Formula & Symmetry & Case & Method & Remark & Result \\
\hline
wurtzite InN & No. 186 & point defect Mn_i, with chemical potentials relative to the elements of -1.12 eV for Mn & r2SCAN with HSE06 band edges & an unsure finite-size correction; a lower state may be missing; the defect may not keep this charge in a larger cell; not checked against measurements & E_f(q = +4, E_F = E_VBM) 0.63 eV \\
the reaction Cu(dmap)2* → Cu(CH3N(CH3)CH2C(CH3)O)(dmap)* + H* on Al/Cu-terminated θ-CuAl2(101) & - & dmap: 1-dimethylamino-2-propoxide & RPBE//rev-vdW-DF2 & this method puts whole depositions too far uphill; a bond is so stretched that an adsorbate may be little more than its pieces & reaction energy for separately adsorbed reactants and products 1.19 eV \\
β-Si3N4(0001) surface terminated with 6.0 NH2 and 6.0 NH per nm² & - & band of the Si-N stretch of NH2 bonded to Ru and Si (one mode per cell) at the reacting site after the step Ru(chd)(CO)3 → Ru(chd)(CO)2* + CO (chd = 1,3-cyclohexadiene), 1.5 nm² cell & rev-vdW-DF2 & the product may have lower forms & average length of the stretching bonds 1.792 Å \\
BHF2 on Pt(111) & - & - & optB88-vdW//rev-vdW-DF2 & the same calculation in rev-vdW-DF2 missed its lab check on binding energies; some starts fell apart, so it may be short-lived & harmonic-oscillator adsorption free energy at 10 Pa, 200 °C 0.87 eV; harmonic-oscillator adsorption free energy at 10 Pa, 300 °C 1.07 eV; harmonic-oscillator adsorption free energy at 10 Pa, 400 °C 1.26 eV \\